First-principles data

gaseous ZnBr2, name: zinc dibromide by ωB97X-D3(BJ) => Hirshfeld charge on the Zn atom 0.50 e, Hirshfeld charge on each Br atom -0.25 e
gaseous ZnCl(acac), name: (acetylacetonato)chlorozinc by ωB97X-D3(BJ) => Hirshfeld charge on the Zn atom 0.55 e, Hirshfeld charge on the Cl atom -0.34 e, Hirshfeld charge on the acetylacetonato ligand -0.21 e
gaseous ZnEt(NCO)⁺, doublet, cation of: ethyl(isocyanato)zinc by ωB97X-D3(BJ) => Hirshfeld charge on the Zn atom 0.80 e, Hirshfeld charge on the ethyl ligand 0.43 e, Hirshfeld charge on the isocyanato ligand -0.23 e, Hirshfeld spin population on the Zn atom 0.20, Hirshfeld spin population on the ethyl ligand 0.74, Hirshfeld spin population on the isocyanato ligand 0.06
gaseous ZnMe(CF3)⁺, doublet, cation of: methyl(trifluoromethyl)zinc by ωB97X-D3(BJ) => Hirshfeld charge on the Zn atom 0.64 e, Hirshfeld charge on the methyl ligand 0.09 e, Hirshfeld charge on the trifluoromethyl ligand 0.26 e, Hirshfeld spin population on the Zn atom 0.05, Hirshfeld spin population on the methyl ligand 0.26, Hirshfeld spin population on the trifluoromethyl ligand 0.69